Simulation summary

According to r²SCAN on HSE06 geometries, the (Ti_Hf + Fᵢ) complex in monoclinic hafnium oxide (charge -2, spin 1/2, about C1 symmetry, nucleus: Hf with 7 O at 2.01 to 2.32 Å, 3.72 Å from the atom with the most spin) (remark: hardly checked against measurements for such a metal; the isotropic part lacks core polarization) has an isotropic ¹⁷⁷Hf hyperfine coupling a of 10.5 MHz and an axial ¹⁷⁷Hf hyperfine coupling b (A∥ = a + 2b) of 0.50 MHz.